First-principles data

Q: What does rev-vdW-DF2 give for H substitutional at the Se site of freestanding single-layer 2H-WSe2 (remark: not checked against measurements)?
A: The neutral defect formation energy referenced to H2 gas and solid Se is 2.54 eV.